Computed values

Q: What does PBE+U give for orthorhombic Mn2NbVO7 (Ima2, No. 46)?
A: The lattice parameter a is 7.037 Å, the b lattice parameter is 10.16 Å and the c-axis length is 7.430 Å.

Task: estimate the DFT-PBE result for tetragonal PrCr4Al8 (I4/mmm, No. 139).
Answer: lattice parameter a 9.033 Å and c-axis length 5.065 Å
When it is measured, a = 9.033, c = 5.128 Å (CeMn4Al8 type).

Task: estimate the DFT-PBEsol result for trigonal ordered Sn0.25Si0.25Ge0.5 (P31m, No. 157) (+3% (0001) biaxial strain).
Answer: lattice parameter a 7.330 Å, c-axis length 6.722 Å, density 4.652 g/cc, average nearest-neighbor distance 2.485 Å, d_min(Si–first shell) 2.418 Å and distance from silicon to the furthest atom in its first coordination sphere 2.588 Å

Q: What does rev-vdW-DF2 give for orthorhombic ordered TlCl0.5I0.5 (Amm2, No. 38) (-0.8% (001) biaxial strain)?
A: The lattice parameter a is 4.981 Å, the b lattice parameter is 4.489 Å, the c-axis length is 12.55 Å, the density is 6.761 g/cc, the average nearest-neighbor distance is 3.142 Å and the d_min(I–first shell) is 3.294 Å.

Q: What does DFT-PBEsol give for rhombohedral ordered Sn0.5Ge0.5Se0.5Te0.5 (R3m, No. 160) (+3% (0001) biaxial strain)?
A: The lattice parameter a is 4.303 Å, the c-axis length is 20.23 Å, the density is 6.112 g/cc, the average nearest-neighbor distance is 2.890 Å, the d_min(Ge–first shell) is 2.895 Å and the distance from germanium to the furthest atom in its first coordination sphere is 3.000 Å.

Q: What does DFT (LDA) give for monoclinic Na3Pb2 (C2/m, No. 12)?
A: The lattice parameter a is 15.19 Å, the b lattice parameter is 5.292 Å, the c-axis length is 3.542 Å, the density is 5.639 g/cc, the average nearest-neighbor distance is 3.247 Å and the interaxial angle β in the conventional cell is 90.17 deg.

Q: What does DFT-PBE give for monoclinic ordered Ge2.5Si0.5N4 (Pm, No. 6)?
A: The lattice parameter a is 8.068 Å, the b lattice parameter is 3.091 Å, the c-axis length is 8.082 Å, the density is 4.783 g/cc, the average nearest-neighbor distance is 1.827 Å and the interaxial angle β in the conventional cell is 119.9 deg.

Task: estimate the DFT-PBE result for rhombohedral ordered Hf0.75Zr0.25C (R-3m, No. 166).
Answer: lattice parameter a 3.300 Å, c-axis length 32.34 Å, density 11.02 g/cc, average nearest-neighbor distance 2.330 Å, d_min(C–first shell) 2.326 Å and distance from carbon to the furthest atom in its first coordination sphere 2.349 Å

Q: What does DFT-PBEsol give for monoclinic Cr3SnO8 (C2/m, No. 12) (P = 3 GPa)?
A: The lattice parameter a is 8.842 Å, the b lattice parameter is 5.960 Å, the c-axis length is 4.502 Å, the density is 5.637 g/cc, the average nearest-neighbor distance is 1.893 Å and the d_min(Sn–first shell) is 2.021 Å.

Task: estimate the DFT-PBE result for monoclinic Ho2Cr12As7 (Pm, No. 6).
Answer: lattice parameter a 9.776 Å, b lattice parameter 3.817 Å, c-axis length 9.811 Å and interaxial angle β in the conventional cell 119.5 deg

Q: What does DFT-r2SCAN give for Ti3ZrN2 (Amm2) (at 15 GPa)?
A: The lattice parameter a is 3.039 Å, the b lattice parameter is 6.848 Å, the c-axis length is 7.181 Å, the density is 5.841 g/cc, the average nearest-neighbor distance is 2.063 Å and the average Ti-site bond length (3 nearest neighbors) is 2.047 Å.

Task: estimate the DFT-r2SCAN result for Pd3Ni4Ge4Si (I4mm) (-1% biaxial strain in the (001) plane).
Answer: lattice parameter a 5.219 Å, c-axis length 11.96 Å, density 8.893 g/cc, average nearest-neighbor distance 2.414 Å, d_min(Pd–first shell) 2.401 Å and distance from palladium to the furthest atom in its first coordination sphere 2.782 Å

Q: What does r2SCAN+D3(BJ) give for In6Ga2Te3Se5 (Pm) (+1% biaxial strain in the (001) plane)?
A: The lattice parameter a is 7.123 Å, the b lattice parameter is 4.101 Å, the c-axis length is 17.05 Å, the density is 5.356 g/cc, the average nearest-neighbor distance is 2.642 Å and the d_min(Ga–first shell) is 2.512 Å.

Task: estimate the DFT-PBEsol result for GaAlAsSb (Pmm2).
Answer: lattice parameter a 4.179 Å, b lattice parameter 4.179 Å, c-axis length 5.912 Å, density 4.718 g/cc and average nearest-neighbor distance 2.526 Å

Task: estimate the DFT-r2SCAN result for orthorhombic PtNiGe2 (Pmn2_1, No. 31) (-1% (001) biaxial strain).
Answer: lattice parameter a 3.582 Å, b lattice parameter 5.457 Å, c-axis length 6.087 Å, density 11.14 g/cc, average nearest-neighbor distance 2.420 Å and d_min(Ge–first shell) 2.406 Å

Task: estimate the DFT-PBE result for orthorhombic Hf3Nb4 (Fmm2, No. 42) ([010] axis strained uniaxially by -1%).
Answer: lattice parameter a 3.381 Å, b lattice parameter 4.912 Å, c-axis length 33.24 Å, density 10.91 g/cc, average nearest-neighbor distance 2.843 Å and d_min(Nb–first shell) 2.753 Å